Computed values

formula; space group; case; functional; remark; core-level As 3d binding-energy shift (relative to the perfect crystal) [eV]
zinc-blende GaAs; F-43m; iridium atom occupying a gallium lattice site (Ir_{Ga}), charge +2, atom: As with 1 Ir at 2.37 Å and 3 Ga at 2.52 Å, 2.4 Å from the defect; PBEsol ΔSCF on r2SCAN geometries; "such values missed their lab check; one k-point can split like atoms by about 0.3 eV; less sure, as charge may have moved towards the hole"; 0.62